[DFT-r2SCAN] CuAl4 [I4/m]: magnetization M = 0.00 Bohr magnetons per atom
[DFT-r2SCAN] Re5NiOs4 [Pmma]: magnetization M = 0.00 Bohr magnetons per atom
[DFT-r2SCAN] ordered Ta0.5Nb0.5B2 [P6/mmm]: magnetization M = 0.00 Bohr magnetons per atom
[r²SCAN+rVV10] MgAl2 [P4/nmm]: magnetization M = 0.00 Bohr magnetons per atom
[DFT-PBEsol] Ti4GeB4N [R-3m]: magnetization M = 0.00 Bohr magnetons per atom
[DFT-r2SCAN] CaTiTa3V2Co2Ru4Sb7 [P1]: magnetization M = 0.00 Bohr magnetons per atom
[r²SCAN+rVV10] KY4Bi2Te3 [R-3m]: magnetization M = 0.00 Bohr magnetons per atom
[r²SCAN+rVV10] As2SeS2 [C2/m]: magnetization M = 0.00 Bohr magnetons per atom
[DFT-r2SCAN] LiBO2 [P21/c]: magnetization M = 0.00 Bohr magnetons per atom
[r²SCAN+rVV10] PrAgO2 [R-3m] (remark: 4f moments left out): magnetization M = 0.00 Bohr magnetons per atom
[DFT-HSE06] NaLuMg6S8 [Immm]: magnetization M = 0.00 Bohr magnetons per atom
[r²SCAN+rVV10] BaTe3 [P-421m]: magnetization M = 0.00 Bohr magnetons per atom
[HSEsol] Ge15Si3Se28S8 [P222]: magnetization M = 0.00 Bohr magnetons per atom
[DFT-r2SCAN] Mn2Pd5Sn [Pbam]: magnetization M = 0.00 Bohr magnetons per atom
[r²SCAN+rVV10] Tl6Ti2O6S [Pmmn]: magnetization M = 0.00 Bohr magnetons per atom
[DFT-r2SCAN] CuIn2PSe2 [I-4m2]: magnetization M = 0.00 Bohr magnetons per atom
[r²SCAN+U] Ca2CuTeO6 [P-1]: magnetization M = 0.00 Bohr magnetons per atom
[DFT-r2SCAN] BiAlTeO6 [P-6c2]: magnetization M = 0.00 Bohr magnetons per atom
[r²SCAN+U] CsCuO [Ibca]: magnetization M = 0.00 Bohr magnetons per atom
[DFT-r2SCAN] V3B8 [C2/m]: magnetization M = 0.00 Bohr magnetons per atom
[DFT-r2SCAN] PaSn2Ge [P4/mmm]: magnetization M = 0.00 Bohr magnetons per atom
[r²SCAN+rVV10] CoAlSe3 [R3m]: magnetization M = 0.00 Bohr magnetons per atom
[DFT-HSE06] Zn2In3VO9 [Cmcm]: magnetization M = 0.00 Bohr magnetons per atom
[DFT-r2SCAN] NaRhGeO4 [P21/m]: magnetization M = 0.00 Bohr magnetons per atom